According to DFT-r2SCAN, NiGaSi (space group F-43m) has a states at the Fermi level per eV per atom of its element (Ni 3d) of 0.23, a states at the Fermi level per eV per atom of its element (Ga 4s) of 0.029, a states at the Fermi level per eV per atom of its element (Ga 4p) of 0.22 and a states at the Fermi level per eV per atom of its element (Si 3p) of 0.32.
According to DFT-r2SCAN, Sc6Zn3Ga (space group P21/m) has a states at the Fermi level per eV per atom of its element (Sc 3d) of 1.16, a states at the Fermi level per eV per atom of its element (Zn 3d) of 0.023, a states at the Fermi level per eV per atom of its element (Ga 4s) of 0.015 and a states at the Fermi level per eV per atom of its element (Ga 4p) of 0.13.
At the DFT-r2SCAN level, K2LiMnP2 (space group Ibam) shows a states at the Fermi level per eV per atom of its element (Mn 3d) of 0.31 and a states at the Fermi level per eV per atom of its element (P 3p) of 0.47.
At the DFT-r2SCAN level, orthorhombic dinickel silicide shows a states at the Fermi level per eV per atom of its element (Ni 3d) of 0.50 and a states at the Fermi level per eV per atom of its element (Si 3p) of 0.30.
At the DFT-r2SCAN level, ScGeSi (space group Cmcm) shows a states at the Fermi level per eV per atom of its element (Sc 3d) of 0.48, a states at the Fermi level per eV per atom of its element (Ge 4s) of 0.028, a states at the Fermi level per eV per atom of its element (Ge 4p) of 0.29 and a states at the Fermi level per eV per atom of its element (Si 3p) of 0.17.
According to DFT-r2SCAN, Ba3Ag3Zn (space group C2/m) has a states at the Fermi level per eV per atom of its element (Ba 5d) of 0.91, a states at the Fermi level per eV per atom of its element (Ag 4d) of 0.027 and a states at the Fermi level per eV per atom of its element (Zn 3d) of 0.004.
According to r²SCAN+rVV10, CsGdAuTe3 (space group Cmcm) has a states at the Fermi level per eV per atom of its element (Gd 5d) of 0.15, a states at the Fermi level per eV per atom of its element (Gd 4f) of 0.053, a states at the Fermi level per eV per atom of its element (Au 5d) of 0.38, a states at the Fermi level per eV per atom of its element (Te 5s) of 0.005 and a states at the Fermi level per eV per atom of its element (Te 5p) of 0.75.
According to DFT-r2SCAN, SrGa2Al2 (space group P4/nmm) has a states at the Fermi level per eV per atom of its element (Sr 4d) of 0.15, a states at the Fermi level per eV per atom of its element (Ga 4s) of 0.028, a states at the Fermi level per eV per atom of its element (Ga 4p) of 0.16 and a states at the Fermi level per eV per atom of its element (Al 3p) of 0.13.
At the DFT-r2SCAN level, Y3Mg2Zr2 (space group Cmmm) shows a states at the Fermi level per eV per atom of its element (Y 4d) of 0.85 and a states at the Fermi level per eV per atom of its element (Zr 4d) of 0.80.
At the DFT-r2SCAN level, Ca2AuZnN (space group P21/m) shows a states at the Fermi level per eV per atom of its element (Ca 3d) of 0.29, a states at the Fermi level per eV per atom of its element (Au 5d) of 0.025, a states at the Fermi level per eV per atom of its element (Zn 3d) of 0.009 and a states at the Fermi level per eV per atom of its element (N 2p) of 0.19.
At the DFT-r2SCAN level, CaNi4As2 (space group R-3m) shows a states at the Fermi level per eV per atom of its element (Ca 3d) of 0.23, a states at the Fermi level per eV per atom of its element (Ni 3d) of 0.80, a states at the Fermi level per eV per atom of its element (As 4s) of 0.022 and a states at the Fermi level per eV per atom of its element (As 4p) of 0.37.
According to DFT-r2SCAN, Mn2Pd4Pt3 (space group C2/m) has a states at the Fermi level per eV per atom of its element (Mn 3d) of 0.17, a states at the Fermi level per eV per atom of its element (Pd 4d) of 0.95 and a states at the Fermi level per eV per atom of its element (Pt 5d) of 1.10.
At the DFT-r2SCAN level, Mg2Ir3Sn (space group R-3m) shows a states at the Fermi level per eV per atom of its element (Ir 5d) of 0.85, a states at the Fermi level per eV per atom of its element (Sn 5s) of 0.071 and a states at the Fermi level per eV per atom of its element (Sn 5p) of 0.25.
According to DFT-r2SCAN, Li2Mg2NiIrSn2 (space group P-4m2) has a states at the Fermi level per eV per atom of its element (Ni 3d) of 0.51, a states at the Fermi level per eV per atom of its element (Ir 5d) of 0.60, a states at the Fermi level per eV per atom of its element (Sn 5s) of 0.038 and a states at the Fermi level per eV per atom of its element (Sn 5p) of 0.57.
At the DFT-r2SCAN level, Tl2MgRh3F12 (space group R-3m) shows a states at the Fermi level per eV per atom of its element (Tl 6s) of 0.003, a states at the Fermi level per eV per atom of its element (Tl 6p) of 0.016, a states at the Fermi level per eV per atom of its element (Rh 4d) of 1.08 and a states at the Fermi level per eV per atom of its element (F 2p) of 0.078.
At the DFT-r2SCAN level, BaAu4Ga4 (space group P42/nmc) shows a states at the Fermi level per eV per atom of its element (Ba 5d) of 0.55, a states at the Fermi level per eV per atom of its element (Au 5d) of 0.099, a states at the Fermi level per eV per atom of its element (Ga 4s) of 0.090 and a states at the Fermi level per eV per atom of its element (Ga 4p) of 0.48.
At the DFT-r2SCAN level, Y3PtAgAuIn3 (space group P-6) shows a states at the Fermi level per eV per atom of its element (Y 4d) of 0.48, a states at the Fermi level per eV per atom of its element (Pt 5d) of 0.13, a states at the Fermi level per eV per atom of its element (Ag 4d) of 0.036, a states at the Fermi level per eV per atom of its element (Au 5d) of 0.056, a states at the Fermi level per eV per atom of its element (In 5s) of 0.029 and a states at the Fermi level per eV per atom of its element (In 5p) of 0.28.
According to DFT-r2SCAN, CaNi2Zn4 (space group I4/mmm) has a states at the Fermi level per eV per atom of its element (Ca 3d) of 0.68, a states at the Fermi level per eV per atom of its element (Ni 3d) of 0.67 and a states at the Fermi level per eV per atom of its element (Zn 3d) of 0.011.
According to DFT-r2SCAN, Ca2Pd2Cu4P5 (space group I4/mmm) has a states at the Fermi level per eV per atom of its element (Ca 3d) of 0.15, a states at the Fermi level per eV per atom of its element (Pd 4d) of 0.33, a states at the Fermi level per eV per atom of its element (Cu 3d) of 0.12 and a states at the Fermi level per eV per atom of its element (P 3p) of 0.30.
At the DFT-r2SCAN level, Mg2Pd3Cu (space group P-3m1) shows a states at the Fermi level per eV per atom of its element (Pd 4d) of 0.17 and a states at the Fermi level per eV per atom of its element (Cu 3d) of 0.077.
According to DFT-r2SCAN, YRh3Si2 (space group P6/mmm) has a states at the Fermi level per eV per atom of its element (Y 4d) of 0.27, a states at the Fermi level per eV per atom of its element (Rh 4d) of 0.20 and a states at the Fermi level per eV per atom of its element (Si 3p) of 0.20.
At the DFT-r2SCAN level, Ca2CuAuAs2 (space group P-6m2) shows a states at the Fermi level per eV per atom of its element (Ca 3d) of 0.024, a states at the Fermi level per eV per atom of its element (Cu 3d) of 0.004, a states at the Fermi level per eV per atom of its element (Au 5d) of 0.010, a states at the Fermi level per eV per atom of its element (As 4s) of 0.001 and a states at the Fermi level per eV per atom of its element (As 4p) of 0.021.
At the DFT-r2SCAN level, La2ScNiRh2Sn3 (space group Amm2) shows a states at the Fermi level per eV per atom of its element (Sn 5p) of 0.45.
At the r²SCAN+rVV10 level, La6SbAs3P2 (space group C2/m) shows a states at the Fermi level per eV per atom of its element (P 3p) of 0.018.